DFT results

Mg$_3$Sc$_4$Ta (space group P4/mmm) was studied in HSE06 hybrid DFT, where its theoretical band gap equals 0.00 eV.
Within HSEsol, gamma-InSe (space group R3m) (-3% biaxial strain in the (0001) plane, other dimensions held) is found to have a theoretical band gap of 1.51 eV. As measured, unstrained InSe (rhombohedral, R3m) has a band gap of 1.32 eV (indirect).